- rutile titanium dioxide (P42/mnm), Bi dopant on a Ti site (Bi_{Ti}), 1 in 8: DFT-PBEsol cell length a 4.662 Å, unit-cell edge length c 3.018 Å, average distance from the impurity site to the 6 nearest atoms 2.179 Å, per-atom volume change ΔV/V_0 5.627 %
- bcc iron: DFT-PBE cell length a 2.829 Å, crystal density 8.194 g/cm3, average nearest-neighbor distance ⟨d_NN⟩ 2.450 Å, closest atom–atom distance 2.450 Å [experiment: a = 2.87 Å (approximate), density = 7.87 g/cm³ (α, bcc, 298 K)]